According to RPBE, TbPd2Si2 (I4/mmm) has an energy of hydrogen adsorption with the revised Perdew–Burke–Ernzerhof (RPBE) functional of -0.25 eV.